Crystal  Symmetry  Case  Theory  Result
ordered CdTe0.25Se0.75  Pmm2  -  DFT (r2SCAN)  high-frequency dielectric constant ε∞ (r2SCAN) 6.85
cadmium hafnate  Pnma  -  hybrid DFT (HSE06)  calculated minimum direct band gap 4.06 eV; calculated Eg (with SOC) 4.04 eV
LaFe10Ga3C  Fmm2  -  DFT (r2SCAN)  E_f -0.13 eV per atom
Sr2Ta5O9  P4/mmm  (100) surface  DFT (r2SCAN)  surface energy γ 1.44 J/m²